{"compound": "Li2ZnGeO4", "space_group": "No. 7", "method": "r2SCAN", "static dielectric constant": 7}
{"compound": "Ba4GeSiS8", "space_group": "Pmc21", "method": "r²SCAN and r²SCAN+rVV10", "static dielectric constant": 15}
{"compound": "HfMo2O8", "space_group": "P-31c", "method": "r²SCAN and r²SCAN+rVV10", "remark": "has imaginary modes", "static dielectric constant": 11}
{"compound": "BiP3O9", "space_group": "No. 14", "method": "r2SCAN", "static dielectric constant": 11}
{"compound": "Cu2GaCrO4", "space_group": "P-3m1", "method": "r²SCAN+U and HSE06", "static dielectric constant": 9}
{"compound": "BaAgScSeS2", "space_group": "Cmcm", "method": "r2SCAN", "static dielectric constant": 28}
{"compound": "K2CuF4", "space_group": "No. 64", "method": "r²SCAN and HSE06", "static dielectric constant": 7}
{"compound": "SrGe2P2", "space_group": "P42mc", "method": "r2SCAN", "static dielectric constant": 20}